Simulation summary

Hf4S2Se5Te (space group P3m1), neutral S vacancy (site 1 of 2), 48-atom cell, from the pure elements / MACE-MPA-0 (machine-learned potential) (remark: doubtful: it includes the strain energy of another functional's geometry) / formation energy 3.53 eV